Calculated properties

According to PET-OMat-S (machine-learned potential), InGaN₂ (P3m1, no. 156) (remark: without LO-TO splitting) has a top zone-centre optical mode of 621 cm^-1.
According to MACE-MPA-0 (machine-learned potential), LaGe₂TaO₆ (C2/m, no. 12) (remark: without LO-TO splitting) has a top zone-centre optical mode of 756 cm^-1.